First-principles data

Within RPBE, a sheet of In2GaSb3Te9 (remark: doubtful: it includes the strain energy of another functional's geometry) is found to have an E_form of -0.17 eV atom⁻¹.

a (010)-oriented Cd2ZnS2Se surface in No. 44 (6.1 Å film) was studied in PBEsol, where its electron affinity χ equals 3.92 eV.

A neutral H interstitial in w-BN in P63mc (36-atom cell) was studied in PBE, where its maximum change in position of a host atom equals 0.395 angstrom.

ordered Sn0.5Si0.25Ge0.25O2 in No. 71 was studied in LDA, where its crystallographic density D_x equals 6.402 g/cm³, its nearest-neighbor distance averaged over all atoms equals 1.846 angstrom, its lattice parameter a equals 5.969 angstrom, its unit-cell parameter b equals 6.306 angstrom, its c-axis length equals 6.424 angstrom and its mean interatomic distance between silicon and its 6 nearest neighbouring atoms equals 1.815 angstrom.

Within PBEsol, Zr4CN3 in No. 166 is found to have an average DOS within approximately ±0.4 eV of the Fermi level of 0.290 states/eV per atom.

Within HSE06@PBE, InGaO3 in No. 155 is found to have a theoretical energy band gap of 3.22 eV. Experimentally, InGaO3 (β-Ga2O3 type, C2/m) has a band gap of 3.3 eV (approximate).

orthorhombic BaI2 in Pnma was studied in PBEsol, where its E_form equals -2.04 eV atom⁻¹. In experiments on it, the formation enthalpy is -144.5 kcal/mol, or -2.089 eV/atom (298 K).

a (001)-oriented CrB-type VB surface (5.9 Å film) was studied in PBE, where its nearest-neighbor distance averaged over all atoms equals 1.960 angstrom, its film thickness measured between the outermost atomic centers equals 4.351 angstrom and its closest atom–atom distance equals 1.739 angstrom.